Calculated properties

The reaction Si-H* + RuCp2 → Si-Ru(C5H5)* + CpH (RuCp2 = bis(cyclopentadienyl)ruthenium) on H–Si(110) (every top-layer Si singly H-terminated) (1.25 nm² cell) was studied in HSE06-D3(BJ)//r²SCAN+rVV10 with a ωB97M-V cluster correction (remark: not checked against measurements; the gaseous product is hardly bound there), where its reaction energy (from the separated reactants to the adsorbed products) equals 1.92 eV. Within RPBE//r²SCAN+rVV10, the reaction C3H9Si* + H2 → C3H10Si + H* at a full inhibitor layer of (diethylamino)trimethylsilane (bound by SiMe3(NEt2) → C4H10N* + SiC3H9*; 1.3 per nm²) on bare molybdenum(110) (1.54 nm² cell) (remark: r2SCAN+rVV10 missed its lab check on layers' densities and losses) is found to have a reaction energy (from the separated reactants to the separated products) of -0.71 eV. The reaction [C6H6N]* + MoCl5 → Cl* + [C6H6N]MoCl4 at a full inhibitor layer of aniline (bound by aniline + OH* → C6H6N* + H2O; 4.9 per nm²), less one molecule per cell, on hydroxylated wz-ZnO(0001) slab with a bridging OH surface density of 5.6 nm⁻² (1.44 nm² cell) was studied in r²SCAN+rVV10 (remark: not checked against measurements; other bonds change too; the polar slab has an unscreened field; the reference layer relaxed to a lower form), where its reaction energy (from the separated reactants to the separated products) equals -0.34 eV. Within optB88-vdW//r²SCAN+rVV10, the reaction O-[C3H9Si]* + MoO2(acac)2 → O-MoO(acac)2(O[C3H9Si])* (MoO2(acac)2 = bis(acetylacetonato)dioxomolybdenum) at a full inhibitor layer of (dimethylamino)trimethylsilane (bound by SiMe3(NMe2) + H* → SiC3H9* + C2H7N; 2.7 per nm²), less one molecule per cell, on amorphous Al2O3 with 7.2 OH per nm² (1.11 nm² cell) (remark: not checked against measurements; one patch of a glass that a learned potential made; the slab has a lower form) is found to have a reaction energy (from the separated reactants to the adsorbed products) of -1.40 eV. Within r²SCAN+rVV10, the reaction Mo(cht)(CO)3 → C10H7MoO3* + H* (by C-H scission; Mo(cht)(CO)3 = tricarbonyl(cycloheptatriene)molybdenum) at a full inhibitor layer of butanal (bound by butanal → C4H7O* + ½ H2; 4.0 per nm²), less one molecule per cell, on bare tungsten(110) (1.48 nm² cell) (remark: not checked against measurements; no path to this product was searched; the inhibitors move aside, over an unknown barrier) is found to have a reaction energy (from the separated reactants to the adsorbed products) of -1.60 eV. The reaction C3H9OSi* + H2O → C3H10OSi + OH* at a full inhibitor layer of (dimethylamino)trimethylsilane (bound by SiMe3(NMe2) + H* → SiC3H9* + C2H7N; 2.5 per nm²) on disordered RuO$_2$ on Ru(0001) with an OH density of 3.8 nm⁻² (ruthenium native-oxide model) (1.57 nm² cell) was studied in rev-vdW-DF2//r²SCAN+rVV10 (remark: r2SCAN+rVV10 missed its lab check on layers' densities and losses; its electronic state is in doubt; one patch of a glass that a learned potential made), where its reaction energy (from the separated reactants to the separated products) equals 0.57 eV. Within r²SCAN+rVV10, the reaction O-[C2H6ClSi]* + Hf(NMe2)4 → O-Hf(NMe2)3* + [C2H6ClSi]NMe2 (Hf(NMe2)4 = tetrakis(dimethylamido)hafnium) at a full inhibitor layer of dichlorodimethylsilane (bound by SiMe2Cl2 + H* → SiC2H6Cl* + HCl; 3.3 per nm²), less one molecule per cell, on a-HfO$_2$ slab with 6.7 surface OH per nm² (1.19 nm² cell) (remark: not checked against measurements; one patch of a glass that a learned potential made) is found to have a reaction energy (from the separated reactants to the adsorbed products) of 0.19 eV and a reaction energy (from the separated reactants to the separated products) of -0.62 eV. Within ωB97M-V//r²SCAN+rVV10, the reaction Ru(Et-chd)* + H2 → Ru(H2)* + Et-chd (with the co-reactant's H-H bond parted) on amorphous Ta2O5 with 4.7 OH per nm², carrying the product of Ru(PhEt)(Et-chd) → RuC8H12* + C8H10* (and then C8H10 leaves to the gas) (1.27 nm² cell) (remark: not checked against measurements; its electronic state is in doubt; one patch of a glass that a learned potential made; the precursor's own reaction is doubtful; the slab has a lower form) is found to have a reaction energy (from the separated reactants to the separated products) of 0.90 eV. The reaction [C6H6N]* + MoCl5 → Cl* + [C6H6N]MoCl4* at a full inhibitor layer of aniline (bound by aniline → C6H6N* + ½ H2; 3.7 per nm²) on bare copper(110) (1.08 nm² cell) was studied in optB88-vdW//r²SCAN+rVV10 (remark: not checked against measurements), where its reaction energy (from the separated reactants to the adsorbed products) equals -1.20 eV. The reaction Mo(PhEt)(PhEt·H)* + H2 → MoH(PhEt)* + PhEt·H2 on β-Si3N4(0001) with 6.0 OH and 6.0 NH per nm², carrying the product of O-H* + Mo(PhEt)2 → O-Mo(PhEt)(PhEt·H)* (1.50 nm² cell) was studied in ωB97M-V//r²SCAN+rVV10 (remark: not checked against measurements; the reference surface relaxed to a lower form; the slab has a lower form; the surface rearranged as it relaxed), where its reaction energy (from the separated reactants to the adsorbed products) equals 0.82 eV, its reaction energy (from the separated reactants to the separated products) equals 0.92 eV and its desorption energy of the gaseous product equals 0.10 eV. The reaction O-H* + HfCp2Me2 → O-Hf(C5H5)Me2* + CpH (HfCp2Me2 = bis(cyclopentadienyl)dimethylhafnium) on native oxide of Co metal (wurtzite CoO(0001) model, 5.7 bridging OH groups per nm²) (1.40 nm² cell) was studied in rev-vdW-DF2//r²SCAN+rVV10 (remark: not checked against measurements; this method nearly closes the oxide's gap), where its reaction energy (from the separated reactants to the adsorbed products) equals -0.90 eV, its reaction energy (from the separated reactants to the separated products) equals -0.57 eV and its desorption energy of the gaseous product equals 0.33 eV. The reaction O-[C4H12NSi]* + Mo(NMe2)4 → O-Mo(NMe2)3* + [C4H12NSi]NMe2 (Mo(NMe2)4 = tetrakis(dimethylamido)molybdenum) at a full inhibitor layer of bis(dimethylamino)dimethylsilane (bound by SiMe2(NMe2)2 + H* → SiC4H12N* + C2H7N; 2.1 per nm²) on a-SiO$_2$ slab with 4.1 surface OH per nm² (1.45 nm² cell) was studied in ωB97M-V//r²SCAN+rVV10 (remark: not checked against measurements; one patch of a glass that a learned potential made; the slab has a lower form), where its reaction energy (from the separated reactants to the separated products) equals 0.31 eV. The reaction O-H* + Hf(OtBu)4 → O-Hf(OtBu)3* + tBuOH (Hf(OtBu)4 = tetrakis(tert-butoxo)hafnium) on amorphous Si2N2O with 1.7 NH2, 3.4 OH and 3.4 NH per nm² (1.18 nm² cell) was studied in ωB97M-V//r²SCAN+rVV10 (remark: not checked against measurements; its edge-sharing tetrahedra may be unusually reactive; one patch of a glass that a learned potential made; the slab has a lower form), where its reaction energy (from the separated reactants to the adsorbed products) equals -1.47 eV, its reaction energy (from the separated reactants to the separated products) equals -1.08 eV, its reaction energy (from the separated reactants to the separated products, with the surface annealed) equals -1.25 eV and its desorption energy of the gaseous product equals 0.39 eV. The reaction Si2H6 → SiH2(SiH3)* + H* on H/Ge(100)-(2×1) at one H per dimer atom (1.28 nm² cell) was studied in r²SCAN+rVV10 (remark: not checked against measurements), where its reaction energy (from the separated reactants to the adsorbed products) equals -0.30 eV. The reaction O-[C4H12NSi]* + Ru(EtCp)2 → O-Ru(EtCp)* + [C4H12NSi]EtCp (Ru(EtCp)2 = bis(ethylcyclopentadienyl)ruthenium) at a full inhibitor layer of bis(dimethylamino)dimethylsilane (bound by SiMe2(NMe2)2 + H* → SiC4H12N* + C2H7N; 2.0 per nm²) on native oxide of molybdenum, modeled as amorphous MoO$_3$ with 4.1 OH per nm² (1.46 nm² cell) was studied in optB88-vdW//r²SCAN+rVV10 (remark: not checked against measurements; one patch of a glass that a learned potential made), where its reaction energy (from the separated reactants to the separated products) equals 2.35 eV. Within rev-vdW-DF2//r²SCAN+rVV10, the reaction Ru(dmbd)(CO)3 → Ru(dmbd)(CO)2* + CO* (Ru(dmbd)(CO)3 = tricarbonyl(2,3-dimethylbutadiene)ruthenium) on bare NiAl(110) (0.92 nm² cell) (remark: not checked against measurements) is found to have a reaction energy (from the separated reactants to the adsorbed products, with the surface annealed) of -2.04 eV. Within r²SCAN+rVV10, the reaction Hf(OtBu)4 → Hf(OtBu)3* + OtBu* (with one of the surface's OH pulled off it and onto the Hf in the product's settled form; Hf(OtBu)4 = tetrakis(tert-butoxo)hafnium) on amorphous InGaZnO4 with 6.9 OH per nm² (2.33 nm² cell) (remark: not checked against measurements; one patch of a glass that a learned potential made; the slab has a lower form) is found to have a reaction energy (from the separated reactants to the adsorbed products, with the surface annealed) of -1.82 eV. Within HSE06-D3(BJ)//r²SCAN+rVV10, the reaction Ru(dmpd)* + H2 → RuH* + Hdmpd on AlN(0001), with NH2 on three in four of the top Al atoms and NH3 on the rest, carrying the product of N-H* + Ru(dmpd)2 → N-Ru(dmpd)* + Hdmpd (1.00 nm² cell) (remark: not checked against measurements; a structure isn't fully relaxed; the polar slab has an unscreened field; the precursor's own reaction is doubtful; the reference surface relaxed to a lower form) is found to have a reaction energy (from the separated reactants to the separated products) of 2.70 eV and a desorption energy of the gaseous product of 2.33 eV. Within rev-vdW-DF2//r²SCAN+rVV10, the reaction Ru(cymene)(chd·H)* + H2 → Ru(chd·H)(H2)* + cymene (with the co-reactant's H-H bond parted) on amorphous TiO2 with 4.1 OH per nm², carrying the product of O-H* + Ru(cymene)(chd) → O-Ru(cymene)(chd·H)* (1.46 nm² cell) (remark: not checked against measurements; one patch of a glass that a learned potential made) is found to have a reaction energy (from the separated reactants to the adsorbed products) of 0.56 eV, a reaction energy (from the separated reactants to the separated products) of 1.35 eV and a desorption energy of the gaseous product of 0.79 eV. The reaction Mo(C6H6)* + H2 → MoH(C6H6·H)* on amorphous WO3 with 4.1 OH per nm² (a model of tungsten's native oxide), carrying the product of Mo(C6H6)2 → Mo(C6H6)* + C6H6 (1.46 nm² cell) was studied in optB88-vdW//r²SCAN+rVV10 (remark: not checked against measurements; one patch of a glass that a learned potential made; the path runs on past a lower product; the precursor's own reaction is doubtful; the reference surface relaxed to a lower form; the surface rearranged as it relaxed), where its reaction energy (from the separated reactants to the adsorbed products) equals 0.88 eV. Within rev-vdW-DF2//r²SCAN+rVV10, the reaction Ru(EtCp)(dmpd) → C14H19Ru* + H* (by C-H scission; Ru(EtCp)(dmpd) = (2,4-dimethylpentadienyl)(ethylcyclopentadienyl)ruthenium) on bare Pt(111) (1.07 nm² cell) (remark: not checked against measurements; its electronic state is in doubt) is found to have a reaction energy (from the separated reactants to the adsorbed products, with the surface annealed) of -2.35 eV. The reaction C4H11OSi* → CH2* + C3H9OSi* at a full inhibitor layer of methoxytrimethylsilane (bound by SiMe3(OMe) → SiC4H11O* + ½ H2; 2.5 per nm²) on bare ruthenium(0001) (1.57 nm² cell) was studied in RPBE//r²SCAN+rVV10 (remark: r2SCAN+rVV10 missed its lab check on layers' densities and losses; some of the layer's molecules broke further as it was packed; the products may lie far above their lowest places), where its reaction energy (to the adsorbed products) equals -0.12 eV. Within r²SCAN+rVV10, the reaction RuO4 → RuO3* + O* at a full inhibitor layer of 3-hexyne (bound by hexyne → C6H9* + ½ H2; 2.8 per nm²), less one molecule per cell, on clean (100) surface of TiN (1.78 nm² cell) (remark: not checked against measurements; its electronic state is in doubt; other bonds change too) is found to have a reaction energy (from the separated reactants to the adsorbed products) of -8.52 eV. Within rev-vdW-DF2//r²SCAN+rVV10, the reaction [C4H9S]* + Ru(tmm)(CO)3 → [C4H9S]Ru(tmm)(CO)2* + CO (Ru(tmm)(CO)3 = tricarbonyl(trimethylenemethane)ruthenium) at a full inhibitor layer of butanethiol (bound by BuSH → C4H9S* + H*; 4.4 per nm²) on pristine NiSi(010) in the Pnma setting, where b is the smallest lattice parameter (1.13 nm² cell) (remark: not checked against measurements; the slab has a lower form) is found to have a reaction energy (from the separated reactants to the adsorbed products) of 1.53 eV and a reaction energy (from the separated reactants to the separated products) of 2.19 eV. Within rev-vdW-DF2//r²SCAN+rVV10, the reaction Ge-H* + Hf(NEtMe)4 → Ge-Hf(NEtMe)3* + HNEtMe (Hf(NEtMe)4 = tetrakis(ethylmethylamido)hafnium) on Si0.5Ge0.5(100)-(2×1), with one H on each dimer atom (1.22 nm² cell) (remark: not checked against measurements; one random arrangement of the alloy) is found to have a reaction energy (from the separated reactants to the adsorbed products) of -0.97 eV, a reaction energy (from the separated reactants to the separated products) of -0.45 eV and a desorption energy of the gaseous product of 0.52 eV.